Simulation summary

- anti-CdI2-type dititanium oxide, Re_{Ti} defect, substitution level 1/18: OFR2 (remark: doubtful: it includes the strain energy of another functional's geometry) substitution energy E_sub 2.6 eV
- Au3Ag in Cmmm, no. 65, Cu_{Ag} defect, substitution level 1/8: LDA (remark: doubtful: it includes the strain energy of another functional's geometry) substitution energy E_sub 0.3 eV
- CaMg14Hf in P-6m2, Sn substituting for Mg (next to 2 Ca and 10 Mg), 1 in 28: HSE06 (remark: doubtful: it includes the strain energy of another functional's geometry) substitution energy E_sub -0.9 eV
- pyrite-type platinum pernitride, Pb_{Pt} defect, substitution level 1/16: PBEsol substitution energy E_sub 3.0 eV
- Ta2MoZn in P4/mmm, no. 123, Ga_{Zn} defect, substitution level 1/8: HSE06 substitution energy E_sub -0.7 eV
- HfRh4Zn2Al in P4/mmm, no. 123, Ge_{Al} defect, substitution level 1/4: PBEsol substitution energy E_sub 0.6 eV
- mullite-type Bi2Al4O9, H_{O} defect (site 3 of 4), substitution level 1/18: MACE-MPA-0 (machine-learned potential) substitution energy E_sub 5.0 eV
- wurtzite ZnSe in P63mc, Si substituting for Zn, 1 in 18: r2SCAN+rVV10 substitution energy E_sub 3.2 eV
- HfGa2-type TiAl2, Hg_{Al} defect (next to 6 Al and 6 Ti), substitution level 1/16: SevenNet-0 (machine-learned potential) substitution energy E_sub 0.7 eV
- B1 cadmium selenide, Sb_{Se} defect, substitution level 1/27: r2SCAN (remark: doubtful) substitution energy E_sub 2.2 eV
- 2H-tungsten ditelluride, Zr_{W} defect, substitution level 1/8: rVV10 substitution energy E_sub -1.7 eV
- HfNbRh6 in P-6m2, no. 187, Au_{Rh} defect (site 2 of 2), substitution level 1/18: PBEsol substitution energy E_sub 0.3 eV
- Nb2Ni9Cu in P4/mmm, no. 123, W_{Nb} defect, substitution level 1/8: PBEsol substitution energy E_sub 0.8 eV
- Sc2Rh4Pt2B in I4/mmm, no. 139, C_{B} defect, substitution level 1/4: HSE06 substitution energy E_sub 1.5 eV
- InGa6As7 in I-4m2, Ge substituting for As (site 4 of 4), 1 in 35: r2SCAN substitution energy E_sub 1.4 eV
- Au2In in I4/mmm, Pd substituting for Au, 1 in 18: r2SCAN+rVV10 substitution energy E_sub -0.5 eV